DFT results

CuAgBi2O4 (space group C2/m) by r2SCAN+rVV10 => volume 17.1 Å3/atom
cubic Ca$_{6}$HfSe$_{2}$S$_{6}$ (space group No. 225) by HSE06 (remark: without LO-TO splitting) => top zone-centre optical mode 307 1/cm